Simulation summary

An O atom (bonded to 1 In and 2 Ga; 3.68 Å from the defect) at interstitial H (charge +1; as a hydroxyl; nearest metals Ga at 2.6 Å, In at 2.6 Å, Zn at 2.6 Å, Zn at 2.9 Å and Ga at 3.2 Å) in amorphous InGaZnO4 was studied in r2SCAN (remark: not checked against measurements; a learned potential made the glass; includes a lasting rearrangement of the glass; without the cell's charged background, about 0.2 eV higher per unit of positive charge; with the core hole its sign may differ), where its O 1s XPS binding energy shift (initial-state approximation) referenced to the mean of all O sites in the defect-free film equals -0.29 eV and its initial-state O 1s core-level binding energy shift relative to the same atom in the defect-free structure equals -0.18 eV.